Simulation summary

Compound & Space group & Case & Theory & Remark & Result \\
\hline
amorphous In-Ga oxide (In:Ga = 1:1) & - & O atom (bonded to 2 In and 2 Ga; 3.58 Å from the defect) at an O vacancy (charge +2; the missing O was bonded to 2 In and 1 Ga; nearest metals In at 1.9 Å, In at 2.3 Å, Ga at 2.6 Å, Ga at 3.1 Å and In at 3.2 Å) & HSE06 on r2SCAN geometries & such values missed their lab check; a learned potential made the glass & quadrupole coupling C_Q of ¹⁷O 2.75 MHz \\
glassy La$_{2}$Si$_{2}$O$_{7}$ & - & reaction Si-O + HCl → Si-Cl + H-O of one molecule with one Si-O bond, avg. over 2 typical bond sites & r2SCAN on r2SCAN+rVV10 geometries & the same calculation in r2SCAN+rVV10 missed its lab check on reaction energies; a learned potential made the glass; the search is unsure in glasses with a metal; many such bonds gave no path; at some sites it includes a lasting rearrangement of the glass & reaction energy (from the free gas and the empty glass, negative if favourable) 2.33 eV \\
diamond cubic silicon & - & Cl$_{\mathrm{Si}}$ center, defect charge +2, spin magnetic moment 1 μ$_{B}$ & r2SCAN & rough, as an atom is too loosely held to be harmonic; its structure depends on the supercell's size & stretching force constant between Cl and Si (the nearest Si) 2.6 eV/Å²; stretching force constant between Cl and Si (the 2nd to 4th nearest Si) -0.6 eV/Å² \\
cleavage of the Sc–O bond by aqueous HF$_{2}$⁻ in the Sc(OH)F(H$_{2}$O)-OSc(OH)$_{2}$(H$_{2}$O) cluster model of Sc$_{2}$O$_{3}$ & - & 3 added explicit waters, c(etchant) = 1 mol/L, via initial addition of the new group to the metal & PBE0-D3(BJ)/SMD//B3LYP-D4 & this method missed its lab check; includes the metal's uptake of water; the metal may hold too few waters; forms with a further bridge, which can be much lower, were left out & Gibbs energy of the fourth transition state relative to the separated reactants (Sc-O breaks, 25 °C) -76.3 kJ/mol; Gibbs energy of the product complex relative to the separated reactants (25 °C) -100.0 kJ/mol \\
excess sulfur atom in a-Ru$_{50}$Ta$_{50}$ & - & avg. across cells & r2SCAN on a learned potential's geometries & the chain of hops may not join up in DFT; a learned potential made the glass & mean hop length along the easiest endless path 1.4 Å \\
clean β-Ga$_{2}$O$_{3}$(010) & - & ordered monolayer of the alcohol C8H18O (R-OH → RO* + H*, R = octyl, H* on a surface anion), 4.37 molecules/nm², 3 per cell & r2SCAN+rVV10 on rev-vdW-DF2 geometries & this kind of calculation missed its lab check; such changes were mostly too negative & change in work function on coating (the step in the vacuum level, with no band bending) -1.72 eV \\
O vacancy near the interface of HfO2/SiO2 on Si(001) (model 2) & - & located 3.1 Å into the amorphous HfO$_{2}$ film from interface 3, the second SiO$_{2}$/HfO$_{2}$ interface, bonded to 3 Hf atoms & TASK & one site in one model; not converged with the cell's size; the same calculation in HSE06 missed its lab check & transition level above valence band of Si (+1/0) 0.92 eV \\
hafnia & #29 & Al$_{\mathrm{Hf}}$-F$_{\mathrm{O}}$ associate, charge +1, spin 1/2, on the O site with 3 Hf at a mean 2.10 Å, about C1 symmetry, nucleus: Al with 5 O at 1.88 to 1.98 Å, part of the defect, 1.89 Å from the atom with the most spin & PBEsol on HSE06 geometries & a lower, rearranged state exists; the electron may be partly the host's own; the isotropic part lacks core polarization & isotropic ²⁷Al hyperfine coupling a -27.5 MHz; axial ²⁷Al hyperfine coupling b (A∥ = a + 2b) 0.69 MHz \\
Ni(dmap)2 adsorbed on Ni/Si-terminated NiSi(111) precovered with 1.3 dmap per nm² & - & 1.54 nm² cell, dmap: 1-dimethylamino-2-propoxide & RPBE//rev-vdW-DF2 & the same calculation in rev-vdW-DF2 missed its lab check on clean surfaces & adsorption energy (negative if bound) -2.17 eV \\
gas-phase abstraction Ni(Me-amd)2 + OH → Ni(CH3NC(CH2)NCH3)(Me-amd) + H2O & - & Me-amd: N,N'-dimethylacetamidinate & ωB97X-D3(BJ) & - & activation entropy at 298 K and 1 bar (from separated reactants, doublet path) -185.0 J/(mol K); zero-point contribution to the activation enthalpy (from separated reactants, doublet path) 5.5 kJ/mol \\
rutile titanium dioxide & #136 & Ga$_{\mathrm{Ti}}$-V$_{\mathrm{O}}$ associate, charge 0, spin 1/2, about C1 symmetry, nucleus: Ti with 6 O at 1.84 to 2.06 Å, 2.82 Å from the atom with the most spin & PBEsol on HSE06 geometries & hardly checked against measurements for such a metal; the defect's images may have set the spin's place; the orbital term is left out, and may be large & axial ⁴⁷Ti hyperfine coupling b (A∥ = a + 2b) -1.65 MHz \\
H interstitial close to the Ge(001)/HfO$_{2}$ interface & - & 3.8 Å into the amorphous HfO2 from interface 1, the upper (001) face of Ge against HfO2, bonded to 1 O at charge +1, bonded to 3 Hf at charge -1, Fermi level at the VBM of Ge, against H2 molecules & HISS & one site in one model; includes a wider rearrangement of the stack; its rebonding leaves an atom further out short of a bond; not checked against measurements & formation energy (charge 0) 1.18 eV; formation energy (charge -1) 1.47 eV \\
β-Si$_{3}$N$_{4}$(10$\bar{1}$0) (NH$_{2}$: 4.5 nm⁻², NH: 4.5 nm⁻²) & - & etch step (*N)2SiF2 + HF(g) + HF(g) → (*N)SiF3 + *NH + HF(g) (HF breaking the Si-N back bond, with a second HF as the proton's relay; once the site has reacted with 1 HF), supercell cross-section 1.32 nm² & transition-state theory on rev-vdW-DF2//r2SCAN+rVV10 & r2SCAN+rVV10 missed its lab check on barriers; a higher saddle may lie on the way; a proton is already shared or passed in the adsorbed state & log10 of the rate constant of crossing the barrier in s⁻¹ (from the adsorbed state, 25 °C) -21.1; log10 of the rate constant of crossing the barrier in s⁻¹ (from the adsorbed state, 250 °C) -6.6; log10 of the rate constant of crossing the barrier in s⁻¹ (from the adsorbed state, 600 °C) 1.1 \\
surface reaction SiH$_{3}$SiHSiH$_{3}$_ads → SiH$_{3}$SiH_ads + SiH$_{3}$_ads at the Si/Ti-terminated (0001) surface of Ti$_{5}$Si$_{3}$ & - & - & harmonic transition-state theory on r2SCAN+rVV10//rev-vdW-DF2 & the same calculation in rev-vdW-DF2 missed its lab check on barriers; run without spin, with rev-vdW-DF2's change with spin added; the program warned about an electronic state; the barrier may be far too high, as the top wasn't joined to the reactant; no saddle, as the path falls straight to the products & log10 of the forward rate constant in s⁻¹ (200 °C) 8.7; log10 of the forward rate constant in s⁻¹ (300 °C) 9.4; log10 of the forward rate constant in s⁻¹ (400 °C) 9.9; log10 of the backward rate constant in s⁻¹ (300 °C, per site at unit coverages) -0.9 \\
wurtzite gallium nitride & #186 & Fe$_{\mathrm{Ga}}$-N$_{\mathrm{i}}$ associate, charge 0, Cs symmetry, local vibrational mode: the highest of 4, mainly a stretch of N-N & r2SCAN & - & share of the mode's kinetic energy (on the defect's N) 0.56; share of the mode's kinetic energy (on an N 1.32 Å from the defect's N) 0.42; angle of the motion from the c axis (for the defect's N) 20 degrees \\
intermediate in the gas-phase ligand metathesis NiCl$_{2}$ + SiH$_{2}$Cl$_{2}$ → NiHCl + SiHCl$_{3}$ & - & 2S + 1 = 3, old and new bonds coexisting & ωB97X-V & - & Si-Cl distance (bond that the reaction forms) 2.17 Å; Si-Cl Mayer bond order (bond that the reaction forms) 0.87 \\
the reaction Ru(dmbd)(CO)3(g) + 6 AlH3(N(CH3)3)(g) → RuAl6(s) + 6 N(CH3)3(g) + 2 CH3CHCH2(g) + 3 CO(g) + 8 H2(g) & - & dmbd: 2,3-dimethylbutadiene & CCSD(T) with measured sublimation enthalpies and rev-vdW-DF2's formation energy of the solid & - & reaction enthalpy at 298 K 0.25 eV \\
AlOs & #221 & freestanding 2.97 nm thick membrane with (110) surface orientation, made, 14-layer slab & RPBE on rescaled r2SCAN geometries & - & density of states at the Fermi level 0.761 states/(eV atom) \\
indium zinc oxide (amorphous, 2 In per 1 Zn) & - & O atom (neighbours In at 2.15 Å (which has 6 O), In at 2.17 Å (5 O), In at 2.28 Å (6 O), In at 2.37 Å (5 O); 2.5 Å from the defect) at an O vacancy (charge +2; the missing O was bonded to 3 In; nearest metals In at 2.3 Å, In at 2.7 Å, In at 2.8 Å, Zn at 2.9 Å and Zn at 3.0 Å) & r2SCAN & not checked against measurements; a learned potential made the glass; includes a lasting rearrangement of the glass; without the cell's charged background, about 0.2 eV higher per unit of positive charge; with the core hole its sign may differ & initial-state O 1s binding-energy shift (relative to its element's mean in the defect-free film) 0.05 eV; initial-state O 1s binding-energy shift (relative to the same atom without the defect) 0.44 eV \\
gas-phase reaction MgCp(NMe2) → MgCp + NMe2 & - & - & a collision-limit estimate on CCSD(T)//PBE0-D3(BJ) & not checked against measurements & log10 of an upper bound on the high-pressure rate constant in s⁻¹ (200 °C) -13.5; log10 of an upper bound on the high-pressure rate constant in s⁻¹ (300 °C) -8.0; log10 of an upper bound on the high-pressure rate constant in s⁻¹ (400 °C) -4.1 \\
ZnInGaO4 & R3m & Au on In's site, ordered model, neutral, 1e20 defects/cm³ & HSE06 (partly with r2SCAN force constants) + T-matrix and Boltzmann transport & the same calculation in r2SCAN missed its lab check; the real, disordered material conducts heat much less well & mean phonon-defect scattering rate from the force-constant change alone (0.5 THz) 0.015 ns⁻¹; mean phonon-defect scattering rate from the force-constant change alone (1 THz) 0.22 ns⁻¹; mean phonon-defect scattering rate from the force-constant change alone (1.5 THz) 1.2 ns⁻¹; mean phonon-defect scattering rate from the force-constant change alone (2 THz) 2.4 ns⁻¹; mean phonon-defect scattering rate from the force-constant change alone (3 THz) 35 ns⁻¹; mean phonon-defect scattering rate from the force-constant change alone (4 THz) 49 ns⁻¹ \\
CH$_{3}$C(O)O(a) → CH$_{2}$C(O)O(a) + H(a) on the Ir(100) facet & - & - & rev-vdW-DF2 & this method missed its lab check & activation barrier from the adsorbed reactant 0.90 eV \\
bare Mo(110) slab & - & surface Mo atom (bonded to H and 10 Mo, and to Si of the adsorbate; level with the adsorbate-free surface's top heavy atom; one of 3 alike) beside reacted SiH3(NMe2) (split into C2H6NSi (on Mo) and 3 × H (on Mo)), adsorbate coverage of 0.89 per nm² & r2SCAN+rVV10 & other products may be lower & bond length Mo-H 1.90 Å; shortest bond length Mo-Mo 2.68 Å; longest bond length Mo-Mo 3.28 Å; bond length Mo-Si (to the adsorbate) 2.47 Å \\
aluminum nitride & #186 & As replacing N at an edge-type threading dislocation with an a-type Burgers vector, Burgers vector 1/3⟨11-20⟩, line along [0001], glide plane (1-100), core structure: 4 ring, one defect per 10.0 Å of line & HSE06 on r2SCAN geometries & the same calculation in r2SCAN missed its lab check in Si; the clean core has a lower form, which was corrected for; the core shifts or is rebuilt, so it depends on the defects' spacing & binding energy to the dislocation (positive if they attract, charge 0) 4.50 eV; binding energy to the dislocation (positive if they attract, charge +2) 6.74 eV \\
(101) surface of α-cristobalite SiO$_{2}$ with 4.9 Q³ silanols per nm² & - & reaction O-H* + GaCl3 → O-GaCl2* + HCl (first ligand exchange), slab area 1.63 nm² per cell & HSE06-D3(BJ)//r2SCAN+rVV10 & - & lowest unoccupied level of the slab (after the step, with any gaseous product gone, relative to vacuum) -1.96 eV \\
wz-ZnO with a cation-site Mn concentration of 4.17% & - & σ = 0, single SQS configuration, Zn$_{46}$Mn$_{2}$O$_{48}$ & HSE06 & the same calculation in r2SCAN+rVV10 missed its lab check & optical permittivity perpendicular to c 3.74; optical permittivity along c 3.79 \\
hydroxylated α-Al$_{2}$O$_{3}$(0001), with 15.3 bridging OH per nm² & - & reaction O-Zr(NEtMe)3* + H2O → O-Zr(NEtMe)2(OH)* + HNEtMe (co-reactant's ligand exchange; following O-H* + Zr(NEtMe)4 → O-Zr(NEtMe)3* + HNEtMe; the grafted Zr is bonded to one O and two OH of the surface), slab area 1.37 nm² per cell & rev-vdW-DF2//r2SCAN+rVV10 & r2SCAN+rVV10 missed its lab check on barriers; a lower path may exist; the saddle covers only part of the step & activation barrier (from the adsorbed state) 0.47 eV; transition-state energy (relative to the separated reactants) -0.15 eV; reverse barrier (from the adsorbed products) 0.50 eV \\
interstitial Si near the interface of SiO2 on Si(001) (model 3) & - & 1.0 Å inside a-SiO$_{2}$ from interface 1, coordinated by 3 O (q = +2) or by 1 H and 3 Si (q = 0) & HSE06 & one site in one model; one charge is only metastable; includes a wider rearrangement of the stack; the defect moves or rebonds away from this site; this method missed its lab check & transition level above valence band of Si (+2/0) -0.72 eV; transition level below conduction band of Si (+2/0) 1.84 eV; transition level above valence band of amorphous SiO2 (+2/0) 2.77 eV; transition level below conduction band of amorphous SiO2 (+2/0) 4.70 eV; transition level above valence band of Si (+1/0) -1.26 eV; transition level below conduction band of Si (+1/0) 2.38 eV \\
a-InGaZnO (In:Ga:Zn = 1:3:2) & - & O atom (bonded to 2 Ga and 2 Zn; 2.64 Å from the defect) at interstitial H (charge -1; as H on metal; nearest metals Zn at 1.6 Å, Ga at 1.9 Å, Ga at 2.7 Å, Zn at 2.7 Å and Zn at 3.6 Å) & HSE06 on r2SCAN geometries & such values missed their lab check; a learned potential made the glass; usually not the lowest form at this charge & quadrupole coupling C_Q of ¹⁷O 3.05 MHz \\
gas-phase reaction of IrCl(CO)$_{2}$ with CH$_{3}$CH$_{2}$I giving the oxidative-addition product Ir(C$_{2}$H$_{5}$)ClI(CO)$_{2}$ & - & - & ωB97X-D3(BJ) & - & C-I distance (broken bond, in the product) 3.55 Å; C-I Mayer bond order (broken bond, in the product) 0.04; Ir-C distance (new bond in the product) 2.08 Å; Ir-C Mayer bond order (new bond in the product) 0.93; Ir-I distance (new bond in the product) 2.61 Å; Ir-I Mayer bond order (new bond in the product) 0.81 \\
bulk GaAs (F-43m) in which 3.12% of the arsenic sites are occupied by chlorine (impurity density 6.9×10²⁰ cm⁻³) & - & periodically repeated neutral impurities of C$_{2v}$ symmetry, r2SCAN lattice of the pure host, spin-orbit coupling not included & HSE06 on r2SCAN geometries & not checked against measurements; other states lie between the host-like edges & calculated change in the band gap on doping (between the host-like band edges) 0.116 eV; calculated gap between the doped cell's filled and empty bands (at the sampled k-points) 1.305 eV \\
gaseous Nb(O)Et3 & - & name: triethyloxoniobium & binary-encounter-Bethe (BEB) theory on G0W0 levels//ωB97X-D3(BJ) & not checked against measurements & peak total electron-impact ionization cross section 25.4 Å²; electron energy at the peak of the ionization cross section 73 eV \\